Simulation summary

- C10H7Br2NO2 (P-1): r2SCAN+rVV10 C 2p PDOS per atom integrated over occupied states 2.6, C 2p-band center vs. VBM (occupied states) -5.25 eV, H 1s PDOS per atom integrated over occupied states 0.6, H 1s-band center vs. VBM (occupied states) -6.22 eV, O 2p PDOS per atom integrated over occupied states 4.4, O 2p-band center vs. VBM (occupied states) -4.08 eV
- intermetallic Zr4Zn2In5 (P2/m, No. 10): r²SCAN 44 component of the elastic stiffness tensor in Voigt notation 70.4 GPa, 55 component of the elastic stiffness tensor in Voigt notation 53.5 GPa, 66 component of the elastic stiffness tensor in Voigt notation 72.2 GPa, 15 component of the elastic stiffness tensor in Voigt notation -3.2 GPa, 25 component of the elastic stiffness tensor in Voigt notation 6.0 GPa, 35 component of the elastic stiffness tensor in Voigt notation 1.1 GPa